{"formula": "Hf3Zr3PdSb2", "sg": "P-62m", "case": "+3% biaxial strain in the (0001) plane", "xc": "HSE06", "density of electronic states g(E) within roughly 0.2 eV on either side of the Fermi level [states/eV per atom]": 0.355}
{"formula": "Pd4Cu3Ga", "sg": "Fmmm", "xc": "PBEsol", "density of electronic states g(E) within roughly 0.4 eV on either side of the Fermi level [states/eV per atom]": 0.260}
{"formula": "FeCo2Sn", "sg": "P4/mmm", "xc": "r2SCAN", "density of electronic states g(E) within roughly 0.2 eV on either side of the Fermi level [states/eV per atom]": 0.241, "mean Fermi velocity ⟨vF⟩ [10⁵ m/s]": 6.616, "spin polarization ratio near the Fermi energy [%]": 19.42, "largest atomic spin magnetic moment [μB]": 3.162}
{"formula": "ZnS", "sg": "P3m1", "xc": "r2SCAN", "E_form [eV atom⁻¹]": -1.00, "measured": "ZnS (phase not stated): formation enthalpy -205.6 kJ/mol (298 K)"}
{"formula": "CsInZnSe2", "sg": "Cmme", "xc": "r2SCAN+SOC", "E_form [eV atom⁻¹]": -0.80}
{"formula": "PbSbSe2I", "sg": "C2/m", "case": "at 6 GPa", "xc": "r2SCAN", "mean atomic volume [Å3/atom]": 28.8}
{"formula": "ordered MgSe0.5S0.5", "sg": "P-4m2", "case": "uniaxial ε_[100] = -3%, ε⊥ = 0", "xc": "HSE06", "remark": "doubtful", "direction-averaged hole mass mh (harmonic mean) [mₑ]": 0.604}
{"formula": "SbN9", "sg": "R-3", "xc": "HSE06+D3", "lattice parameter a [Å]": 7.200, "unit cell dimension c [Å]": 20.16, "mass density [g/cc]": 2.729, "average nearest-neighbor distance [Å]": 1.260, "d_min(Sb–first shell) [Å]": 2.139, "distance from Sb to its farthest first-shell neighbor [Å]": 2.139}
{"formula": "In4N2AsSb", "sg": "P-4m2", "xc": "MS-B86bl", "density of electronic states g(E) within roughly 0.2 eV on either side of the Fermi level [states/eV per atom]": 0.249}
{"formula": "ordered Sr2.5Ca0.5Cd2", "sg": "P4/mmm", "case": "(001) biaxial strain, ε = -2%", "xc": "r2SCAN", "mean atomic volume [Å3/atom]": 35.3}
{"formula": "C26H18N4Ni", "sg": "Cmc2_1", "case": "at 2 GPa", "xc": "revPBE0", "remark": "doubtful: the k-mesh, or the interpolation on it, may be too coarse", "computed band gap [eV]": 2.61}
{"formula": "Zr2Co3NiSi4", "sg": "P-4m2", "xc": "PBEsol+SOC", "total magnetic moment per atom [Bohr magnetons per atom]": 0.06}
{"formula": "Zn6CAs2", "sg": "P-31m", "case": "at 10 GPa", "xc": "HSE03", "computed band gap [eV]": 0.00}
{"formula": "cubic spinel ZnGa2O4", "case": "uniaxial ε_[001] = +1.6%, ε⊥ = 0", "xc": "GLLB-SC", "remark": "doubtful", "direction-averaged hole mass mh (harmonic mean) [mₑ]": 1.626}
{"formula": "Y3Cu2Pd2Ga4", "sg": "Cm", "case": "(001) biaxial strain, ε = +3%", "xc": "PBEsol", "computed band gap [eV]": 0.00}
{"formula": "KScSSe", "sg": "R3m", "xc": "MACE-MPA-0 (machine-learned potential)", "mean atomic volume [Å3/atom]": 24.9}
{"formula": "TaVIr2", "sg": "I4/mmm", "xc": "PBEsol", "mean atomic volume [Å3/atom]": 14.6}
{"formula": "RhNiAgIn3", "sg": "Amm2", "case": "(001) biaxial strain, ε = +2%", "xc": "r2SCAN", "density of electronic states g(E) within roughly 0.2 eV on either side of the Fermi level [states/eV per atom]": 0.417, "mean biaxial stress (tension positive) [GPa]": 3.403}
{"formula": "Zr3SSe5", "sg": "Cm", "xc": "rev-vdW-DF2", "mean atomic volume [Å3/atom]": 24.7}
{"formula": "Ba3Fe2GeO9", "sg": "P-3m1", "xc": "PBEsol+SOC", "remark": "doubtful", "density of electronic states g(E) within roughly 0.4 eV on either side of the Fermi level [states/eV per atom]": 0.232}
{"formula": "IrPt5", "sg": "C2/m", "case": "at 16 GPa", "xc": "AM05", "density of electronic states g(E) within roughly 0.2 eV on either side of the Fermi level [states/eV per atom]": 1.487}
{"formula": "NbCrPt14", "sg": "P-1", "xc": "r2SCAN", "density of electronic states g(E) within roughly 0.4 eV on either side of the Fermi level [states/eV per atom]": 0.987, "spin polarization ratio near the Fermi energy [%]": 16.47, "largest atomic spin magnetic moment [μB]": 3.055}
{"formula": "Gd2C", "sg": "R-3m", "case": "-1% strain applied along the [0001] axis", "xc": "PBEsol", "computed band gap [eV]": 0.00}
{"formula": "Sc4NiPd2Zn", "sg": "R-3m", "xc": "r2SCAN", "mean atomic volume [Å3/atom]": 17.5}